Cd4TeS3 in P-43m
functional: r²SCAN+rVV10
density ρ: 5.14 g/cm^3
E_hull (compound itself excluded from the hull): 33 meV atom⁻¹
cohesive energy per atom: 2.80 eV atom⁻¹

Sr16Co7MnTe8O48 in P-1
functional: r²SCAN+U
density ρ: 5.99 g/cm^3
E_hull (compound itself excluded from the hull): 0 meV atom⁻¹

Mn7SbO8(AsO4) in Imma
functional: r²SCAN+U
density ρ: 5.01 g/cm^3
E_hull (compound itself excluded from the hull): -14 meV atom⁻¹
measured: density = 5.14 g/cm³ (manganostibite, single crystal, X-ray density for ideal formula, X-ray diffraction)

UCo6Ge6 in P6/mmm
functional: DFT (r2SCAN)
density ρ: 9.82 g/cm^3
E_hull (compound itself excluded from the hull): 122 meV atom⁻¹
cohesive energy per atom: 4.49 eV atom⁻¹
density of states at the Fermi level: 0.42 per eV per atom

TiTe5 in Cmcm
functional: vdW-DF3-opt2
density ρ: 6.08 g/cm^3
E_hull (compound itself excluded from the hull): 9 meV atom⁻¹
density of states at the Fermi level: 0.22 per eV per atom

HgSbP in P3m1
functional: r²SCAN+D4
density ρ: 6.62 g/cm^3
E_hull (compound itself excluded from the hull): 131 meV atom⁻¹

tavorite-type LiMn(PO4)F
functional: r²SCAN+U
density ρ: 3.39 g/cm^3
E_hull (compound itself excluded from the hull): 6 meV atom⁻¹

CrCo in P4/mmm
functional: DFT (r2SCAN)
density ρ: 7.76 g/cm^3
E_hull (compound itself excluded from the hull): 221 meV atom⁻¹
density of states at the Fermi level: 0.86 per eV per atom

Ca2LaAu3 in Cmmm
functional: DFT (r2SCAN)
density ρ: 9.11 g/cm^3
E_hull (compound itself excluded from the hull): 36 meV atom⁻¹
cohesive energy per atom: 3.89 eV atom⁻¹
density of states at the Fermi level: 0.59 per eV per atom

Y4AuO4(PO4)3 in P1
functional: DFT (r2SCAN)
density ρ: 5.24 g/cm^3
E_hull (compound itself excluded from the hull): 172 meV atom⁻¹
cohesive energy per atom: 5.86 eV atom⁻¹

Li32TiTa31O64 in P-6m2
functional: DFT (r2SCAN)
density ρ: 9.46 g/cm^3
E_hull (compound itself excluded from the hull): 3 meV atom⁻¹
cohesive energy per atom: 6.37 eV atom⁻¹
density of states at the Fermi level: 0.05 per eV per atom

Mg3WO6 in P21/c
functional: DFT (r2SCAN)
density ρ: 5.74 g/cm^3
E_hull (compound itself excluded from the hull): 62 meV atom⁻¹
cohesive energy per atom: 5.73 eV atom⁻¹

potassium tritelluride (K2Te3) in Cmc21
functional: r²SCAN+rVV10
density ρ: 4.14 g/cm^3
E_hull (compound itself excluded from the hull): 9 meV atom⁻¹
cohesive energy per atom: 2.71 eV atom⁻¹

KCuZnTe2 in Pnma
functional: DFT (r2SCAN)
density ρ: 5.30 g/cm^3
E_hull (compound itself excluded from the hull): 50 meV atom⁻¹
cohesive energy per atom: 2.77 eV atom⁻¹
measured: KCuZnTe2 (tetragonal, I4/mmm): density = 5.172 g/cm³ (X-ray density)

BaSr2MgSi2O8 in P-3m1
functional: DFT (r2SCAN)
density ρ: 4.71 g/cm^3
E_hull (compound itself excluded from the hull): -16 meV atom⁻¹
cohesive energy per atom: 6.08 eV atom⁻¹

LiMgPtAl in F-43m
functional: DFT (r2SCAN)
density ρ: 7.07 g/cm^3
E_hull (compound itself excluded from the hull): -3 meV atom⁻¹
cohesive energy per atom: 3.92 eV atom⁻¹
density of states at the Fermi level: 0.31 per eV per atom

CaCu6O8 in Fm-3m
functional: hybrid DFT (HSE06)
density ρ: 4.70 g/cm^3
E_hull (compound itself excluded from the hull): 108 meV atom⁻¹

Er2Rh3Ge in R-3m
functional: DFT (r2SCAN)
density ρ: 11.47 g/cm^3
density of states at the Fermi level: 0.52 per eV per atom

Te2SO7 in Pmn21
functional: r²SCAN+rVV10
density ρ: 4.66 g/cm^3
E_hull (compound itself excluded from the hull): -46 meV atom⁻¹
cohesive energy per atom: 4.04 eV atom⁻¹
measured: density = 4.61 g/cm³ (calculated from X-ray cell)

Pt8Ge in I4/mmm
functional: DFT (r2SCAN)
density ρ: 19.82 g/cm^3
E_hull (compound itself excluded from the hull): 52 meV atom⁻¹
cohesive energy per atom: 5.57 eV atom⁻¹
density of states at the Fermi level: 1.11 per eV per atom

Re2FeSn in F-43m
functional: DFT (r2SCAN)
density ρ: 14.88 g/cm^3
E_hull (compound itself excluded from the hull): 450 meV atom⁻¹
cohesive energy per atom: 5.30 eV atom⁻¹
density of states at the Fermi level: 0.70 per eV per atom

Sc2Zr5O13 in R3
functional: DFT (r2SCAN)
density ρ: 5.45 g/cm^3
E_hull (compound itself excluded from the hull): 38 meV atom⁻¹
cohesive energy per atom: 7.40 eV atom⁻¹
measured: Sc2Zr5O13 (R-3): density = 5420 kg/m³

half-Heusler ZrPdSn
functional: DFT (r2SCAN)
density ρ: 8.18 g/cm^3
E_hull (compound itself excluded from the hull): -164 meV atom⁻¹
cohesive energy per atom: 5.21 eV atom⁻¹
measured: density = 8.32 g/cm³ (AgAsMg type, powder, X-ray density)

ScSCl in Pmmn
functional: optB86b-vdW
density ρ: 2.72 g/cm^3
E_hull (compound itself excluded from the hull): -1 meV atom⁻¹

Y5CuTe4 in I4/m
functional: hybrid DFT (HSE06)
density ρ: 6.01 g/cm^3
E_hull (compound itself excluded from the hull): 32 meV atom⁻¹

Ti3MoIr in Cmcm
functional: DFT (r2SCAN)
density ρ: 9.19 g/cm^3
E_hull (compound itself excluded from the hull): -12 meV atom⁻¹
cohesive energy per atom: 5.92 eV atom⁻¹
density of states at the Fermi level: 0.35 per eV per atom

Ti3AlN in Cmcm
functional: DFT (r2SCAN)
density ρ: 4.44 g/cm^3
E_hull (compound itself excluded from the hull): -26 meV atom⁻¹
cohesive energy per atom: 5.57 eV atom⁻¹
density of states at the Fermi level: 0.55 per eV per atom

BaCu4P2 in R-3m
functional: DFT (r2SCAN)
density ρ: 6.48 g/cm^3
E_hull (compound itself excluded from the hull): 46 meV atom⁻¹
cohesive energy per atom: 3.93 eV atom⁻¹
density of states at the Fermi level: 0.25 per eV per atom

TaCoB in P-62m
functional: DFT (r2SCAN)
density ρ: 12.76 g/cm^3
E_hull (compound itself excluded from the hull): -24 meV atom⁻¹
cohesive energy per atom: 6.91 eV atom⁻¹
density of states at the Fermi level: 0.36 per eV per atom

In24RhAs7Se24 in P1, non-spin-polarized
functional: r²SCAN+rVV10
density ρ: 5.53 g/cm^3
cohesive energy per atom: 3.33 eV atom⁻¹

Ba16Sn7SiS32 in P1
functional: r²SCAN+rVV10
density ρ: 4.25 g/cm^3
E_hull (compound itself excluded from the hull): 4 meV atom⁻¹
cohesive energy per atom: 4.62 eV atom⁻¹

Ba3CaGe2 in P21/m
functional: r²SCAN+rVV10
density ρ: 4.68 g/cm^3
E_hull (compound itself excluded from the hull): 1 meV atom⁻¹
cohesive energy per atom: 3.53 eV atom⁻¹